- amorphous In-Ga-Zn-O (In:Ga:Zn = 2:1:2), In atom (bonded to 5 O and 1 H; to 6 O without the defect; 2.05 Å from the defect) at an O vacancy holding two H (charge 0; as two H on metals; the missing O was bonded to 2 In and 2 Zn; nearest metals In at 2.2 Å, In at 2.2 Å, Zn at 2.6 Å, Zn at 3.1 Å and In at 3.7 Å): r2SCAN (remark: not checked against measurements; a learned potential made the glass; with the core hole its sign may differ) initial-state In 1s binding energy relative to the average for indium in the defect-free film -0.08 eV, In 1s binding energy shift in the initial-state approximation, relative to the same atom without the defect 0.09 eV
- InGaZnO$_{4}$ in the amorphous phase, In atom (bonded to 6 O; 3.88 Å from the defect) at an O vacancy holding two H (charge +2; as one H on metal and a hydroxyl; the missing O was bonded to 1 Ga and 3 Zn; nearest metals Zn at 1.8 Å, Zn at 1.9 Å, Zn at 2.7 Å, Ga at 3.1 Å and In at 3.4 Å): r2SCAN (remark: not checked against measurements; a learned potential made the glass; without the cell's charged background, about 0.2 eV higher per unit of positive charge; with the core hole its sign may differ) initial-state In 1s binding energy relative to the average for indium in the defect-free film -0.12 eV, In 1s binding energy shift in the initial-state approximation, relative to the same atom without the defect -0.06 eV
- In$_{2}$O$_{3}$ in the amorphous phase, In atom (neighbours O at 2.08, 2.16, 2.17, 2.21 and 2.26 Å; H at 1.98 Å; nearest metal In at 3.30 Å; 1.98 Å from the defect) at an O vacancy holding one H (charge +1; as H on metal; the missing O was bonded to 3 In; nearest metals In at 2.0 Å, In at 2.2 Å, In at 2.5 Å, In at 3.2 Å and In at 3.7 Å): r2SCAN (remark: not checked against measurements; a learned potential made the glass; without the cell's charged background, about 0.2 eV higher per unit of positive charge; with the core hole its sign may differ) initial-state In 1s binding energy relative to the average for indium in the defect-free film -0.01 eV, In 1s binding energy shift in the initial-state approximation, relative to the same atom without the defect 0.40 eV
- amorphous In-Ga oxide (In:Ga = 1:1), In atom (bonded to 6 O; 2.46 Å from the defect) at an O vacancy (charge 0; the missing O was bonded to 1 In and 2 Ga; nearest metals Ga at 1.7 Å, Ga at 1.7 Å, In at 2.5 Å, In at 2.9 Å and Ga at 3.2 Å): r2SCAN (remark: not checked against measurements; a learned potential made the glass; with the core hole its sign may differ) initial-state In 1s binding energy relative to the average for indium in the defect-free film -0.06 eV, In 1s binding energy shift in the initial-state approximation, relative to the same atom without the defect -0.23 eV
- amorphous In-Ga-Zn-O (In:Ga:Zn = 4:2:3), In atom (bonded to 6 O; 2.92 Å from the defect) at interstitial H (charge -1; as H on metal; nearest metals Zn at 1.6 Å, In at 2.1 Å, In at 2.9 Å, In at 3.0 Å and In at 3.1 Å): r2SCAN (remark: not checked against measurements; a learned potential made the glass; usually not the lowest form at this charge; without the cell's charged background, about 0.2 eV higher per unit of positive charge; with the core hole its sign may differ) initial-state In 1s binding energy relative to the average for indium in the defect-free film -0.30 eV, In 1s binding energy shift in the initial-state approximation, relative to the same atom without the defect 0.01 eV
- amorphous In-Ga-Zn-O (In:Ga:Zn = 5:1:3), In atom (bonded to 5 O and 2 H; to 5 O without the defect; 2.26 Å from the defect) at an O vacancy holding two H (charge 0; as two H on metals; the missing O was bonded to 3 In and 1 Ga; nearest metals Ga at 1.9 Å, In at 2.3 Å, In at 2.3 Å, In at 2.4 Å and In at 3.5 Å): r2SCAN (remark: not checked against measurements; a learned potential made the glass; with the core hole its sign may differ) initial-state In 1s binding energy relative to the average for indium in the defect-free film 0.57 eV, In 1s binding energy shift in the initial-state approximation, relative to the same atom without the defect 0.41 eV
- amorphous indium-gallium oxide (2:1 In:Ga), In atom (bonded to 5 O; 3.63 Å from the defect) at an O vacancy (charge +2; the missing O was bonded to 2 In and 1 Ga; nearest metals Ga at 1.8 Å, In at 2.5 Å, In at 2.6 Å, In at 2.9 Å and In at 3.4 Å): r2SCAN (remark: not checked against measurements; a learned potential made the glass; includes a lasting rearrangement of the glass; without the cell's charged background, about 0.2 eV higher per unit of positive charge; with the core hole its sign may differ) initial-state In 1s binding energy relative to the average for indium in the defect-free film -0.06 eV, In 1s binding energy shift in the initial-state approximation, relative to the same atom without the defect 0.07 eV
- amorphous In-Ga-Zn-O (In:Ga:Zn = 1:1:2), In atom (bonded to 4 O and 1 H; to 5 O without the defect; 1.90 Å from the defect) at an O vacancy holding one H (charge +1; as H on metal; the missing O was bonded to 1 In and 3 Zn; nearest metals Zn at 1.8 Å, In at 2.1 Å, Zn at 2.3 Å, Zn at 2.5 Å and Zn at 3.6 Å): r2SCAN (remark: not checked against measurements; a learned potential made the glass; without the cell's charged background, about 0.2 eV higher per unit of positive charge; with the core hole its sign may differ) initial-state In 1s binding energy relative to the average for indium in the defect-free film 0.61 eV, In 1s binding energy shift in the initial-state approximation, relative to the same atom without the defect 0.61 eV